## Sr2Sb (I4/mmm), (103)-oriented surface, outermost layer a half layer of Sr, subsurface Sr and Sb
r2SCAN+rVV10 results
work function Φ: 2.41 eV

## MnLaSi2 (Cmcm), (100)-oriented surface, outermost layer MnLaSi2, subsurface MnLaSi2
r2SCAN results
surface relaxation Δz of the outer La atoms (relative to the slab center, outward positive): -0.07 Å
surface relaxation Δz of the outer Mn atoms (relative to the slab center, outward positive): -0.23 Å

## PdGeSeS2 (C2/m), Ge-on-Pd antisite
r2SCAN+rVV10 with HSE06 band edges results
remark: further charges may be stable
no-phonon line energy for electron trapping by the defect in charge state +1: 1.38 eV
reorganisation energy λ for electron capture by a centre of charge +1: 0.14 eV
⟨ħω⟩ (e⁻ capture, initial q = +1): 26 meV
Huang–Rhys factor S (lower bound, electron capture, q = +1): 5.6
classical electron capture barrier for charge state +1: 2.65 eV
luminescence band maximum for radiative capture of an electron by the defect with charge +1: 1.24 eV

## ScAgP2Se6 (P-31c), Cl on the Se site, in the growth regime where the defect forms most readily
r2SCAN+rVV10 with HSE06 band edges results
formation energy for E_F in the middle of the band gap: 1.23 eV